formula	case	theory	remark	result
the reaction NH3* → NH2* + H* on Hf/N-terminated HfN(100)	-	rev-vdW-DF2	not checked against measurements; the program warned about an electronic state	Δ_rE for separately adsorbed species -0.43 eV
benzaldehyde adsorbed on amorphous HfO2 with 6.7 OH per nm²	coverage 0.84 per nm², intact	HSE06-D3//r²SCAN+rVV10	not checked against measurements; one small patch, and a learned potential made the glass	adsorption energy, defined as E(adsorbate/surface) − E(surface) − E(free adsorbate) -1.47 eV
the reaction Al(CH3)3Cl* + MoO2Cl* → Al(CH3)2Cl* + MoO2(CH3)Cl* on Mo(321)	-	harmonic transition-state theory on rev-vdW-DF2	this method missed its lab check on barriers; close to its periodic image, so may depend on the cell's size; the barrier may be far too high, as the path may not begin at the reactant's lowest pose; only an estimate, as no saddle converged	common logarithm of the rate constant of the forward reaction in s⁻¹ per site, at 200 °C and unit coverages 10.6; common logarithm of the rate constant of the forward reaction in s⁻¹ per site, at 300 °C and unit coverages 11.0; common logarithm of the rate constant of the forward reaction in s⁻¹ per site, at 400 °C and unit coverages 11.2; log₁₀(k_−1/s⁻¹), reverse step, per site with θ = 1 for each reacting adsorbate, T = 300 °C 4.5
amorphous mixed oxide of indium, gallium and zinc in the atomic proportions 2:1:1	O atom (bonded to 2 In and 1 Ga; 3.17 Å from the defect) at interstitial H (charge -1; as H on metal; nearest metals In at 1.8 Å, In at 1.9 Å, Ga at 2.8 Å, In at 3.4 Å and Ga at 3.5 Å)	r²SCAN	such values missed their lab check; a learned potential made the glass; usually not the lowest form at this charge	¹⁷O quadrupolar coupling constant C_Q -3.74 MHz; η_Q 0.80